ordered ZnS0.5Se0.5 (P-4m2, tetragonal)
functional: DD-RSH-CAM
computed bandgap energy: 3.42 eV

ZrMoNiSi3 (Amm2), on the lattice of ZrHfNiSi3
functional: r²SCAN
lowest zone-center optical phonon frequency (negative if imaginary): 116.6 cm-1

TaVSn (Imma, orthorhombic)
functional: OFR2
computed bandgap energy: 0.00 eV

TeO3 (R-3c), -3% biaxial strain in the (0001) plane
functional: GGA-PBEsol
remark: without LO-TO splitting
ω_max(Γ): 804 cm-1

ZnSe (Pmmn, orthorhombic)
functional: HSE06
computed direct gap E_g,dir: 2.395 eV
experiment: ZnSe (F-43m): band gap = 2.6 eV (0 K)

TiNiGa (P-62m, hexagonal), biaxially strained by +1% in the (10-10) plane, cell otherwise fixed
functional: r2SCAN+SOC
N(E) within ~0.2 eV of E_F: 0.562 states/eV per atom
strain energy: 3.057 meV per atom
mean in-plane stress (negative in compression): 3.489 GPa

CaSnSSe (Pmm2, orthorhombic), using the SrSnSSe cell parameters
functional: HSE06
computed bandgap energy: 0.55 eV

CsZnInF6 (P312)
functional: LDA
m_e*: 0.59 mₑ

Co3Ni (Pm-3m, cubic)
functional: r²SCAN
lowest zone-center optical phonon frequency (negative if imaginary): 188.0 cm-1

Sc2Ru2Al (Immm, orthorhombic), (001) plane strained biaxially by +0.8%
functional: r²SCAN
lowest zone-center optical phonon frequency (negative if imaginary): 111.4 cm-1

wurtzite InSb (P63mc, hexagonal), (0001) plane strained biaxially by -1.5%
functional: GGA-PBEsol
strain energy: 4.612 meV per atom
mean in-plane stress (negative in compression): -1.451 GPa

YScCu2Ga2 (P-3m1), at 6 GPa
functional: SevenNet-0 (machine-learned potential)
remark: without LO-TO splitting
ω_max(Γ): 218 cm-1